Calculated properties

Compound & Case & Theory & Remark & Thermodynamic threshold energy at 0 K [eV] \\
\hline
the gas-phase dissociative electron attachment e⁻ + BH2(NH2) → BH(NH2) + H⁻ & - & B2GP-PLYP-D3(BJ)//ωB97X-D3(BJ) & not checked against measurements & 3.94 \\
gas-phase dissociative electron attachment e⁻ + SnMe3Br → SnMe3 + Br⁻ & - & B2GP-PLYP-D3(BJ)//ωB97X-D3(BJ) & not checked against measurements & 0.48 \\
the gas-phase dissociative ionization e⁻ + CH2FBr → CH2Br + F⁺ + 2 e⁻ & - & ωB97M-V//ωB97X-D3(BJ) & - & 22.13 \\
the gas-phase ion-pair formation e⁻ + NbO(OMe) → NbO⁺ + OCH3⁻ + e⁻ & - & B2GP-PLYP-D3(BJ)//ωB97X-D3(BJ) & not checked against measurements & 9.87 \\
the gas-phase dissociative ionization e⁻ + VO2(OH) → VO(OH)⁺ + O + 2 e⁻ & - & CCSD(T)//ωB97X-D3(BJ) & not checked against measurements; some of this molecule's thresholds have a large triples correction & 13.99 \\
gas-phase ion-pair formation e⁻ + HfCl4(NCMe) → HfCl3(NCMe)⁺ + Cl⁻ + e⁻ & NCMe: acetonitrile & r2SCAN-D4//ωB97X-D3(BJ) & not checked against measurements & 6.96 \\
gas-phase ion-pair formation e⁻ + Sn(hmds) → Sn⁺ + hmds⁻ + e⁻ & hmds: bis(trimethylsilyl)amido & r2SCAN-D4//ωB97X-D3(BJ) & not checked against measurements & 7.91 \\
gas-phase ion-pair formation e⁻ + BH(NMe2) → B(NMe2)⁺ + H⁻ + e⁻ & - & ωB97M-V//ωB97X-D3(BJ) & not checked against measurements & 10.53 \\
the gas-phase dissociative ionization e⁻ + Cu(OMe)2 → Cu(OMe) + OCH3⁺ (rearranged) + 2 e⁻ & - & B2GP-PLYP-D3(BJ)//ωB97X-D3(BJ) & not checked against measurements; the double hybrid and the other functionals disagree & 9.00 \\
gas-phase dissociative electron attachment e⁻ + MoCp2H → MoCp2⁻ + H & - & B2GP-PLYP-D3(BJ)//ωB97X-D3(BJ) & not checked against measurements & 1.96 \\
the gas-phase dissociative ionization e⁻ + CrO2F2 → CrO2F⁺ + F + 2 e⁻ & - & r2SCAN-D4//ωB97X-D3(BJ) & not checked against measurements & 15.51 \\
gas-phase dissociative electron attachment e⁻ + GeH2(NCMe) → GeH(NCMe)⁻ (as loosely held pieces) + H & NCMe: acetonitrile & CCSD(T)//ωB97X-D3(BJ) & not checked against measurements & 1.95 \\